Within ωB97M-V/SMD//B3LYP-D4, the solute GeF3-NHGe(OH)3 in liquid H2O (before the bond indicated by the dash is attacked) is found to have a Ge-N Wiberg bond order (bond to the leaving group) of 0.92, an intrinsic atomic orbital charge on the central Ge of 1.94 e, an intrinsic atomic orbital charge on the leaving N of -1.10 e, a HOMO energy of -10.963 eV and a LUMO energy (may be a diffuse state) of 0.204 eV.